Simulation summary

Q: What does hybrid DFT (HSE06) give for a near-interface Si dangling-bond defect backed by one Si and two O in SiO2 on Si(001) (model 2) (0.9 Å into the amorphous SiO2 from interface 1, total charge 0, reaction: Si-Cl + H2O → Si-OH + HCl) (remark: one path at one site in one model; not checked against measurements)?
A: The energy of the initial state relative to the neutral passivated site alone and H2O in the gas is -0.03 eV, the energy of the transition state relative to the neutral passivated site alone and H2O in the gas is 1.43 eV and the energy of the final state relative to the neutral passivated site alone and H2O in the gas is -0.24 eV.